Q: What does ωB97X-D3(BJ) give for gaseous TeH(SMe)⁺ (doublet, cation of: hydrido(methanethiolato)tellurium)?
A: The centre-to-ligand Te–H distance is 1.654 Å, the Te–S distance is 2.293 Å and the H-Te-S bond angle is 91 °.